First-principles data

Hf4CN3 (space group Pm-3m); DFT-LDA (remark: doubtful: it includes the strain energy of another functional's geometry); ΔHf: -2.12 eV/atom
Na3Y2LuS6 (space group C2/m); DFT-LDA; ΔHf: -1.99 eV/atom